Simulation summary

- SrCa2Se3 (space group P-3m1): DFT (PBEsol) ε(0) 11.9